DFT results

| crystal | space group | case | theory | result |
|---|---|---|---|---|
| MnYGe | Pnma | neutral V_Mn center, 24-site supercell | r2SCAN+rVV10 | density of states within about 0.4 eV of the Fermi level 0.548 states/eV per atom; spin polarisation near the Fermi level -10.86 %; net spin moment of the cell 3.53 μB; largest spin moment on one atom 3.953 μB |
| ZrAgZn2 | Fm-3m | Al substituting for Zn, 1 in 16 | r2SCAN+SOC | density of states within about 0.4 eV of the Fermi level 0.410 states/eV per atom |